Calculated properties

We ran r²SCAN+U on FeVO₃ [P2₁/c] and found that its shear modulus of elasticity is 59.1 GPa, its modulus of elasticity in tension is 158 GPa, its Poisson's ratio is 0.34, its crystallographic density Dx is 4.81 g/cm^3, its bulk modulus B is 160 GPa and its elastic anisotropy index Aᵁ is 0.89.
When Y₆Ir₂Te₃Se [C2/m] is calculated with r²SCAN+rVV10, the shear modulus of elasticity is 37.3 GPa, the modulus of elasticity in tension is 95.3 GPa, the Poisson's ratio is 0.28, the crystallographic density Dx is 7.16 g/cm^3, the bulk modulus B is 71.4 GPa and the elastic anisotropy index Aᵁ is 0.71.
When BaPd₂In₅ [Immm] is calculated with r2SCAN, the shear modulus of elasticity is 31.0 GPa, the modulus of elasticity in tension is 79.6 GPa, the Poisson's ratio is 0.28, the crystallographic density Dx is 7.84 g/cm^3, the bulk modulus B is 60.2 GPa and the elastic anisotropy index Aᵁ is 0.20.
When KFeMo2O8 (P-3c1) is measured, the density is 3.48 g/cm³ (X-ray density). When KFeMo₂O₈ [P3̄m1] is calculated with r²SCAN+U, the shear modulus of elasticity is 23.7 GPa, the modulus of elasticity in tension is 59.5 GPa, the Poisson's ratio is 0.26, the crystallographic density Dx is 3.48 g/cm^3, the bulk modulus B is 33.6 GPa and the elastic anisotropy index Aᵁ is 1.1.
We ran r²SCAN+U on MgMn₂F₆ [P4₂/mnm] and found that its shear modulus of elasticity is 35.5 GPa, its modulus of elasticity in tension is 95.0 GPa, its Poisson's ratio is 0.34, its crystallographic density Dx is 3.70 g/cm^3, its bulk modulus B is 97.4 GPa and its elastic anisotropy index Aᵁ is 2.0.
We ran r2SCAN on Ag5Se [Cmmm] and found that its shear modulus of elasticity is 20.8 GPa, its modulus of elasticity in tension is 57.8 GPa, its Poisson's ratio is 0.39, its crystallographic density Dx is 9.46 g/cm^3, its bulk modulus B is 88.8 GPa and its elastic anisotropy index Aᵁ is 0.49.
We ran r2SCAN on NaAlP₂S₆ [Fdd2] and found that its shear modulus of elasticity is 13.4 GPa, its modulus of elasticity in tension is 33.6 GPa, its Poisson's ratio is 0.25, its crystallographic density Dx is 2.14 g/cm^3, its bulk modulus B is 19.3 GPa and its elastic anisotropy index Aᵁ is 2.3.
We ran r²SCAN+rVV10 on Cu₃ZrTe₄ [P4̄3m] and found that its shear modulus of elasticity is 16.9 GPa, its modulus of elasticity in tension is 43.9 GPa, its Poisson's ratio is 0.30, its crystallographic density Dx is 6.30 g/cm^3, its bulk modulus B is 36.5 GPa and its elastic anisotropy index Aᵁ is 0.00.